A sheet of Bi2Te2Se (biaxial in-plane strain ε = -1%) was studied in r2SCAN+D3(BJ), where its E(ε) − E(0) equals 1.797 meV atom⁻¹ and its average in-plane stress σ2D (+ tensile, − compressive) equals -0.866 N/m.
AlB2 (space group P6/mmm, no. 191) was studied in vdW-DF-C09, where its density of states N(E) averaged over approximately EF ± 0.2 eV equals 0.124 states/eV per atom.
Within PET-OMat-S (machine-learned potential), Hg4S3Se (space group R-3m) (at 1.5 GPa) is found to have an average volume per atom of 21.9 Å³/atom.
Within DFT (PBE), CsSrBr3 (space group P1, no. 1) (at 4 gigapascals) is found to have an average volume per atom of 37.2 Å³/atom.